Formula	Case	Method	Remark	Spring constant for stretching between hydrogen and the closest indium atom [eV/Å²]	Radial H–In force constant kr (2nd closest neighbouring In atom) [eV/Å²]	Spring constant for stretching between hydrogen and the 3rd closest indium atom [eV/Å²]	k_stretch(H–In) for the 4th nearest In [eV/Å²]
bixbyite indium(III) oxide	oxygen-site hydrogen (H_O), charge +1	DFT (PBEsol)	rough, as an atom is too loosely held to be harmonic	0.9	0.0	-0.4	-0.8